DFT results

180° domain wall on the (010) plane of Pca2_1 HfO₂, Pbca-like wall (tetragonal mode reversed, polar layers in register), ε_a = +3%, ε_b = 0% / LDA on r2SCAN+rVV10 geometries (remark: not checked against measurements) / domain wall formation energy per unit area -13.8 mJ/m²